Calculated properties

* Ni₂Pd₃AuZn₆ (space group I4mm, No. 107): r2SCAN (remark: doubtful: the cell and its end members may not have kept one structure) E_mix (ref. NiAu₂Zn₃ and NiPd₂Zn₃, both P4/mmm) -4.557 meV/atom